Computed values

Formula  Case  Theory  Remark  Result
reaction CN* → C* + N* on Ru/Si-terminated CsCl-type RuSi(110) precovered with 14.4 Si per nm²  slab cell with a surface area of 0.97 nm²  harmonic transition-state theory on r2SCAN+rVV10//rev-vdW-DF2  the same calculation in rev-vdW-DF2 missed its lab check on clean surfaces' barriers; the surface itself rearranges; an adsorbed state may be short-lived; only an estimate, as no saddle converged  log10 of the forward rate constant in s⁻¹ (200 °C) -1.2; log10 of the forward rate constant in s⁻¹ (300 °C) 0.9; log10 of the forward rate constant in s⁻¹ (400 °C) 2.5
surface reaction Al(C2H5)I* → AlI* + C2H5* on η2 CuAl(001) (Al/Cu termination, b < c < a setting)  -  harmonic transition-state theory on rev-vdW-DF2  this method missed its lab check on barriers  log10 of the forward rate constant in s⁻¹ (200 °C) 5.2; log10 of the forward rate constant in s⁻¹ (300 °C) 6.4; log10 of the forward rate constant in s⁻¹ (400 °C) 7.2; log10 of the backward rate constant in s⁻¹ (300 °C, per site at unit coverages) 5.4